DFT results

| formula | space group | functional | E$_{f}$ [eV/atom] | measured |
|---|---|---|---|---|
| tantalum hemicarbide (Ta$_{2}$C) | P6$_{3}$/mmc | DFT-r2SCAN | -0.27 | Ta2C (P-3m1): formation enthalpy -48.5 kcal/mol, or -0.701 eV/atom (298 K) |